In4Ga2SbP5 [C2/m] by r2SCAN+D4+SOC (remark: doubtful: it includes the strain energy of another functional's geometry) -> energy of mixing from In2GaSb3 and In2GaP3 in the C2/m structure 13.60 meV/atom
gold indium antimonide AuIn4Sb [R-3m], (11-20) face, 4.6 Å film by HSE06 (remark: doubtful: it includes the strain energy of another functional's geometry) -> surface energy 0.44 J/m²
Sr-Zn-Ga compound SrZn3Ga9 [P-1], neutral interstitial hydrogen, 26-atom cell, from the pure elements by GAM (remark: doubtful: it includes the strain energy of another functional's geometry) -> formation energy 0.96 eV
TiSe2 (titanium(IV) selenide), arsenic-for-selenium substitution in a sheet, 1 in 24 by BEEF-vdW -> work function 5.82 eV
Fe4RhPd4 [I4/mmm], neutral Rh-on-Pd antisite, 27-atom cell, from the pure elements by MACE-MPA-0 (machine-learned potential) -> formation energy 0.16 eV
SnGe5Si8 [Imm2], phosphorus-for-germanium substitution (site 3 of 5), 1 in 10 by TM (remark: doubtful: it includes the strain energy of another functional's geometry) -> substitution energy 0.45 eV
In4P3Sb [P1], neutral In vacancy (site 3 of 4), 32-atom cell by r2SCAN+D3(BJ) -> computed gap between filled and empty levels 0.000 eV
Ta3Mo4 [R-3m], (0001) surface, 13.0 Å film by PBEsol -> density of states within about 0.2 eV of the Fermi level 0.755 states/eV per atom
Bi3Sb3Se2Te7 [Cm], sulfur-for-selenium substitution (next to 1 Bi and 2 Sb), 1 in 6 by HSE06+D3(BJ) -> computed widest gap near the Fermi level 0.592 eV, computed gap between filled and empty levels 0.592 eV
silver molybdenum bromide Ag2MoBr6, 2D sheet by r²SCAN -> work function 6.36 eV
manganese platinum selenide MnPt2Se6, neutral antisite selenium on the platinum sublattice in a sheet, 27-atom cell, from the pure elements by r2SCAN+rVV10 (remark: doubtful: it includes the strain energy of another functional's geometry) -> formation energy 1.84 eV
lanthanum oxide LaO2 [Immm], (100) face, 11.1 Å film by PBEsol -> surface energy 1.18 J/m²
Y3PdNiCuAl3 [P3], neutral Pd-on-Al antisite, 27-atom cell, from the pure elements by HSE06 (remark: doubtful: it includes the strain energy of another functional's geometry) -> formation energy -0.29 eV
HgFeC4N4S4 [I-4] by HSE06 (remark: doubtful) -> computed widest gap near the Fermi level 2.401 eV
scandium oxide Sc4O5 [I4/m], (001) face, 8.6 Å film by r²SCAN -> surface energy 1.06 J/m²
Mg-Ce-Ni compound MgCeNi4 [F-43m] by r²SCAN (remark: doubtful: the moment doesn't fit the electron count, so bands are partly filled on this k-mesh) -> largest spin moment on one atom 0.118 μB
ordered Rb1.5K0.5S [P-4m2], phosphorus-for-sulfur substitution, 1 in 8 by PBEsol+D3(BJ) -> net spin moment of the cell 1.001 μB
NbWS3Se [P3m1], bismuth-for-sulfur substitution (site 2 of 6), 1 in 24 by LDA -> density of states within about 0.4 eV of the Fermi level 0.458 states/eV per atom
Ca2MnO4, (010) film, about 14 Å thick (on the ordered crystal's own axes), with Pb for the outermost Ca by HSE06 -> ionization energy 5.77 eV
scandium zinc telluride Sc6ZnTe2 [P-62m], hafnium-for-scandium substitution (12-fold site), 1 in 18 by vdW-DF-cx (remark: doubtful: it includes the strain energy of another functional's geometry) -> substitution energy 0.33 eV
β-indium(II) selenide, zinc-for-selenium substitution, 1 in 16 by HSE06+D3(BJ) -> computed gap between filled and empty levels 0.000 eV
manganese ruthenium cobalt arsenide Mn3Ru2CoAs3 [Amm2] by PBEsol -> density of states within about 0.2 eV of the Fermi level 0.592 states/eV per atom, spin polarisation near the Fermi level -42.85 %, shear modulus (Hill average) 72.15 GPa, Young's modulus (Hill average) 191.4 GPa, largest spin moment on one atom 3.377 μB, Poisson's ratio (Hill average) 0.327
rock-salt ScS [Fm-3m], K substituting for Sc, 1 in 16 by r²SCAN -> density of states within about 0.4 eV of the Fermi level 0.506 states/eV per atom
gold indium antimonide Au4InSb3 [Cm] by r²SCAN -> density of states within about 0.4 eV of the Fermi level 0.381 states/eV per atom